## freestanding (100)-oriented HfO₂ thin film 6 cation layers thick, cut from the ferroelectric orthorhombic Pca2_1 phase, polar axis c, 1×2 cell, bare, doped with 1 Nb for Hf and 1 N for O per 51 Å² cell, dopants in the middle layers
r2SCAN+rVV10 results
remark: not checked against measurements; the doped film is only metastable
shortest distance from Nb to N: 1.92 Å
mean change in the bond vectors far from the dopants: 0.02 Å